Calculated properties

## As2 C3 N3 Zr8 (No. 164)
DFT (r2SCAN) results
mean Bader atomic volume of zirconium: 12.3 Å³
mean Bader atomic volume of carbon: 14.9 Å³
mean Bader atomic volume of arsenic: 23.0 Å³
mean Bader atomic volume of nitrogen: 13.2 Å³

## Ir1 P1 Zr2 (No. 11)
DFT (r2SCAN) results
mean Bader atomic volume of zirconium: 13.8 Å³
mean Bader atomic volume of iridium: 24.6 Å³
mean Bader atomic volume of phosphorus: 20.5 Å³

## Np3 O12 Pa1 Rb2 (No. 2)
r2SCAN+U results
mean Bader atomic volume of rubidium: 31.1 Å³
mean Bader atomic volume of protactinium: 16.1 Å³
mean Bader atomic volume of neptunium: 14.7 Å³
mean Bader atomic volume of oxygen: 17.5 Å³

## Ga2 S1 Te2 (No. 44)
r2SCAN+rVV10 results
mean Bader atomic volume of gallium: 16.4 Å³
mean Bader atomic volume of tellurium: 38.5 Å³
mean Bader atomic volume of sulfur: 31.8 Å³

## Fr2 Li2 P2 Se6 (No. 12)
r2SCAN+rVV10 results
mean Bader atomic volume of francium: 43.6 Å³
mean Bader atomic volume of lithium: 4.0 Å³
mean Bader atomic volume of phosphorus: 14.8 Å³
mean Bader atomic volume of selenium: 39.5 Å³

## Ir2 Si1 Y3 (No. 62)
DFT (r2SCAN) results
mean Bader atomic volume of yttrium: 16.6 Å³
mean Bader atomic volume of iridium: 34.1 Å³
mean Bader atomic volume of silicon: 16.6 Å³

## O7 S3 Si2 Y4 (No. 141)
DFT (r2SCAN) results
mean Bader atomic volume of yttrium: 13.1 Å³
mean Bader atomic volume of silicon: 2.8 Å³
mean Bader atomic volume of oxygen: 13.4 Å³
mean Bader atomic volume of sulfur: 27.0 Å³

## Ca2 Ga4 Ge1 Pd3 (No. 115)
DFT (r2SCAN) results
mean Bader atomic volume of calcium: 14.1 Å³
mean Bader atomic volume of palladium: 23.5 Å³
mean Bader atomic volume of gallium: 17.4 Å³
mean Bader atomic volume of germanium: 21.3 Å³